At the TASK level, H_i close to the Si(111)–SiO2 boundary (amorphous SiO2 layer, 2.0 Å away from interface 2, bonded to 1 oxygen when the charge is +1 and to 1 hydrogen when it is -1) (remark: one site in one model; shallow levels aren't counted; the defect moves or rebonds away from this site) shows a stable charge with the Fermi level at the VBM of Si of 1 e and a stable charge with the Fermi level at the CBM of Si of -1 e.